Q: What does DFT-r2SCAN give for an extra Ti atom in amorphous HfO2 (charge +1, mean over cells' lowest sites) (remark: a learned potential made the glass; an electronic state is unsure; charge or spin leaves the guest in some cells)?
A: The Ti Bader charge is 1.54 e and the total magnetisation is 1.5 Bohr magnetons.

Task: estimate the r2SCAN on r2SCAN+rVV10 geometries result for a surface Ti atom (bonded to 3 N, and to 3 O of the adsorbate; 0.1 Å above the adsorbate-free surface's top heavy atom) beside reacted RuO4 (split into Ru (on Ti) and 4 × O (on Ti)) on bare TiN(111), ending in Ti (coverage 1.08 per nm²) (remark: other products may be lower).
Answer: ground-state QTAIM charge of Ti 2.03 e and Q<sub>Bader</sub> of Ti (final state, incl. core-hole charge) 1.64 e

Q: What does DFT-r2SCAN give for Ti substituting for Hf in hafnium monocarbide in Fm-3m?
A: The net Bader charge of titanium is 1.81 e, the Ti magnetic moment is 0 Bohr magnetons, the relaxation volume ΔV<sub>rel</sub> is -4.2 Å3 and the minimum Ti-C distance is 2.28 Å.

Q: What does DFT-r2SCAN give for titanium interstitial in amorphous Ni<sub>50</sub>Ta<sub>50</sub> (relaxed from the largest voids, mean over sites) (remark: a learned potential made the glass)?
A: The Bader charge of Ti at the saddle point of the lowest-barrier hop is 1.01 e, the Ti Bader volume in the transition state for the lowest-barrier migration hop is 10.3 Å3, the atomic magnetic moment of Ti at the saddle of the minimum-barrier hop is 0 Bohr magnetons and the closest-atom distance from Ti at the transition state of the lowest-barrier diffusion hop is 2.37 Å.

Q: What does r2SCAN on r2SCAN+rVV10 geometries give for a surface Ti atom (bonded to 5 O, and to F of the adsorbate; 0.5 Å below the adsorbate-free surface's top heavy atom; one of 2 alike) beside reacted NF3 (split into NO (with O from the slab, with no bond to the surface) and 3 × F (on Ti)) on TiO<sub>2</sub>(101) (anatase, clean surface) (coverage 0.86 per nm²) (remark: other products may be lower)?
A: The ground-state QTAIM charge of Ti is 2.35 e, the Q<sub>Bader</sub> of Ti (final state, incl. core-hole charge) is 2.16 e and the full span of initial-state Ti 2p3/2 XPS shifts within the set of like atoms (highest − lowest) is 0.14 eV.

Q: What does r2SCAN on r2SCAN+rVV10 geometries give for a Ti atom (in C9H21O3Ti; bonded to 3 O, and to 2 O of the surface) of the adsorbed product of the step Ti(OiPr)4 → Ti(OiPr)3* + OiPr* on clean monoclinic HfO<sub>2</sub>(-111) surface (coverage 0.76 per nm²) (remark: the product may have lower forms)?
A: The ground-state QTAIM charge of Ti is 2.25 e.

Q: What does DFT-r2SCAN give for a Ti atom (bonded to 5 N at 2.02 to 2.21 Å and 1 H at 2.10 Å; bonded to the added H; in the electrode's outer plane) at H on O's site (2.0 Å into the monoclinic HfO2(010) from the electrode's outer plane) in a stack of monoclinic HfO<sub>2</sub>(010) slab contacted on both sides by TiN(001), with a surplus of 3.7 O atoms nm⁻² (remark: one small model of the interface)?
A: The ground-state QTAIM charge of Ti is 1.88 e.

Q: What does r2SCAN on r2SCAN+rVV10 geometries give for a Ti atom (bonded to 4 N, and to Ge of the surface) of intact adsorbed Ti(NMe2)4 on unpassivated germanium (100) in the p(2×2) tilted-dimer structure (coverage 0.78 per nm²) (remark: less sure, as electrons probably drifted into a level that the hole pulls down)?
A: The Q<sub>Bader</sub> of Ti (final state, incl. core-hole charge) is 1.59 e and the adsorbate Bader electron gain in the core-hole state (overstates charge transfer) is 0.76.

Task: estimate the DFT-r2SCAN result for Ti substituting for Al in purple gold in Fm-3m.
Answer: net Bader charge of titanium 1.51 e, Ti magnetic moment 0 Bohr magnetons, relaxation volume ΔV<sub>rel</sub> 2.8 Å3, minimum Ti-Au distance 2.61 Å and minimum Ti-Al distance 3.02 Å

Task: estimate the DFT-r2SCAN result for a pair made of Sc substituting for Zr and Ti substituting for Zr in monoclinic zirconium oxide in P2<sub>1</sub>/c (charge -1, atom: Ti with 7 O at 1.83 to 2.37 Å, part of the defect).
Answer: Ti Bader charge q (ground state) 2.30 e

Task: estimate the r2SCAN on r2SCAN+rVV10 geometries result for a Ti atom (bonded to 4 Cl, and to 2 N of the surface) of intact adsorbed TiCl4 on AlN(10-10) with one NH<sub>2</sub> adsorbed at each top-layer Al site and one H at each top-layer N site (coverage 1.08 per nm²).
Answer: ground-state QTAIM charge of Ti 2.09 e

Q: What does DFT-r2SCAN give for a Ti atom (bonded to 5 N at 2.06 to 2.15 Å and 1 O at 2.15 Å; bonded to the added O; 2.2 Å into the electrode from the electrode's outer plane) at interstitial O (2.3 Å into the electrode from the electrode's outer plane) in a stack of TiN(001)/amorphous ZrO<sub>2</sub>/TiN(001) with an excess of 5.2 O atoms nm⁻² (remark: one small model of the interface; includes a wider rearrangement of the stack; atoms move off their sites)?
A: The ground-state QTAIM charge of Ti is 1.91 e.

Task: estimate the DFT-r2SCAN result for Ti substituting for Ni in trinickel silicide in Pm-3m.
Answer: net Bader charge of titanium 1.41 e, Ti magnetic moment 0 Bohr magnetons, relaxation volume ΔV<sub>rel</sub> 6.6 Å3, minimum Ti-Ni distance 2.45 Å and minimum Ti-Si distance 2.61 Å

Task: estimate the DFT-r2SCAN result for Ti on Si's site in Pd2Si in P-62m (the lowest of the inequivalent sites).
Answer: net Bader charge of titanium 1.55 e, Ti magnetic moment 0 Bohr magnetons, relaxation volume ΔV<sub>rel</sub> 4.8 Å3 and minimum Ti-Pd distance 2.48 Å

Q: What does DFT-r2SCAN give for an extra Ti atom in amorphous AlN (charge +1, mean over cells) (remark: a learned potential made the glass; charge or spin leaves the guest in some cells)?
A: The Bader net charge q<sub>B</sub> of Ti at the top of the migration barrier is 1.32 e, the M<sub>tot</sub> (migration transition state) is 1 Bohr magnetons, the distance between Ti and the closest neighboring atom in the activated state of migration is 1.94 Å and the glass strain energy at the top of the migration barrier is 6.37 eV.

Q: What does r2SCAN on r2SCAN+rVV10 geometries give for a surface Ti atom (bonded to H and 9 Ti, and to 2 O of the adsorbate; 0.1 Å above the adsorbate-free surface's top heavy atom) beside reacted hexafluoroacetylacetone (enol) (split into C5HF4O2 (on Ti), 2 × F (on Ti) and H (on Ti)) on bare Ti(0001) (coverage 0.84 per nm²) (remark: other products may be lower)?
A: The ground-state QTAIM charge of Ti is 0.83 e and the Q<sub>Bader</sub> of Ti (final state, incl. core-hole charge) is 0.11 e.